First-principles data

[the bands' velocities (r2SCAN, with PBEsol's spin-orbit correction)] Pd4Au4Sb (space group I4/mmm), spin-orbit: if heavy: ωp (r2SCAN + SOC correction, if any) = 4.09 eV
[the bands' velocities (r2SCAN, with PBEsol's spin-orbit correction)] L10 PtHg: ωp (r2SCAN + SOC correction, if any) = 6.62 eV
[the bands' velocities (r2SCAN, with PBEsol's spin-orbit correction)] TaMoCN (space group P3m1), spin-orbit: if heavy: ωp (r2SCAN + SOC correction, if any) = 1.78 eV
[the bands' velocities (r2SCAN, with PBEsol's spin-orbit correction)] HfTi4InGaC3 (space group R3m), spin-orbit: if heavy: ωp (r2SCAN + SOC correction, if any) = 3.42 eV
[the bands' velocities (r2SCAN, with PBEsol's spin-orbit correction)] intermetallic Zr4Mo3Re3Tc2 (space group P-6m2), spin-orbit: if heavy: ωp (r2SCAN + SOC correction, if any) = 2.98 eV
[the bands' velocities (r2SCAN, with PBEsol's spin-orbit correction)] intermetallic Ta3Re (space group Immm), spin-orbit: if heavy: ωp (r2SCAN + SOC correction, if any) = 5.92 eV
[the bands' velocities (r2SCAN, with PBEsol's spin-orbit correction)] intermetallic Ac2MgCd3Al4 (space group C222), spin-orbit: if heavy: ωp (r2SCAN + SOC correction, if any) = 4.12 eV
[the bands' velocities (r2SCAN, with PBEsol's spin-orbit correction)] intermetallic Mg3Ta4ReAu4 (space group P4/mmm), spin-orbit: if heavy: ωp (r2SCAN + SOC correction, if any) = 4.51 eV
[the bands' velocities (r2SCAN, with PBEsol's spin-orbit correction)] rocksalt TaC (space group Fm-3m), spin-orbit: if heavy: ωp (r2SCAN + SOC correction, if any) = 8.40 eV
[the bands' velocities (r2SCAN, with PBEsol's spin-orbit correction)] WRu7 (space group P-6m2): ωp (r2SCAN + SOC correction, if any) = 5.76 eV
[the bands' velocities (r2SCAN, with PBEsol's spin-orbit correction)] Ta5W2Mo2B2 (space group Cmmm), spin-orbit: if heavy: ωp (r2SCAN + SOC correction, if any) = 5.32 eV
[the bands' velocities (r2SCAN, with PBEsol's spin-orbit correction)] Ta3Sb (space group Pm-3n), spin-orbit: if heavy: ωp (r2SCAN + SOC correction, if any) = 1.86 eV
[the bands' velocities (r2SCAN, with PBEsol's spin-orbit correction)] NbW4Ge2Si8 (space group I4/mmm), spin-orbit: if heavy: ωp (r2SCAN + SOC correction, if any) = 2.98 eV
[the bands' velocities (r2SCAN, with PBEsol's spin-orbit correction)] intermetallic Sc2IrPt (space group P4/mmm), spin-orbit: if heavy: ωp (r2SCAN + SOC correction, if any) = 5.54 eV
[the bands' velocities (r2SCAN, with PBEsol's spin-orbit correction)] Hf2ZnSi2As2 (space group P-4m2), spin-orbit: if heavy: ωp (r2SCAN + SOC correction, if any) = 3.42 eV
[the bands' velocities (r2SCAN, with PBEsol's spin-orbit correction)] bismuth indium telluride BiIn3Te2 (space group I4/mmm): ωp (r2SCAN + SOC correction, if any) = 5.28 eV
[the bands' velocities (r2SCAN, with PBEsol's spin-orbit correction)] WP (space group P-6m2), spin-orbit: if heavy: ωp (r2SCAN + SOC correction, if any) = 5.94 eV
[the bands' velocities (r2SCAN, with PBEsol's spin-orbit correction)] ScHfAs2 (space group P4/mmm), spin-orbit: if heavy: ωp (r2SCAN + SOC correction, if any) = 5.15 eV
[the bands' velocities (r2SCAN, with PBEsol's spin-orbit correction)] platinum selenide PtSe (space group R-3m), spin-orbit: if heavy: ωp (r2SCAN + SOC correction, if any) = 5.08 eV
[the bands' velocities (r2SCAN, with PBEsol's spin-orbit correction)] intermetallic Mg4Ta3Au5 (space group P4/mmm), spin-orbit: if heavy: ωp (r2SCAN + SOC correction, if any) = 5.13 eV
[the bands' velocities (r2SCAN, with PBEsol's spin-orbit correction)] Y4Sb3Te5 (space group Pmm2): ωp (r2SCAN + SOC correction, if any) = 4.44 eV
[the bands' velocities (r2SCAN, with PBEsol's spin-orbit correction)] tantalum arsenide Ta5As4 (space group I4/m): ωp (r2SCAN + SOC correction, if any) = 2.32 eV
[the bands' velocities (r2SCAN, with PBEsol's spin-orbit correction)] platinum gold telluride PtAuTe2 (space group R3m), spin-orbit: if heavy: ωp (r2SCAN + SOC correction, if any) = 4.50 eV
[the bands' velocities (r2SCAN, with PBEsol's spin-orbit correction)] rocksalt HfN (space group Fm-3m), spin-orbit: if heavy: ωp (r2SCAN + SOC correction, if any) = 9.17 eV